First-principles data

Q: What does r²SCAN give for an O atom (bonded to 2 Ga and 1 Zn; 2.94 Å from the defect) at an O vacancy (charge 0; the missing O was bonded to 1 Ga and 2 Zn; nearest metals Zn at 1.6 Å, Ga at 1.7 Å, Zn at 1.8 Å, Zn at 2.7 Å and Zn at 3.3 Å) in amorphous form of InGaZnO₄ (remark: not checked against measurements; a learned potential made the glass; with the core hole its sign may differ)?
A: The initial-state contribution to the O 1s binding energy shift from the average over O atoms in the defect-free film is 0.19 eV and the initial-state O 1s core-level binding energy shift relative to the same atom in the defect-free structure is -0.18 eV.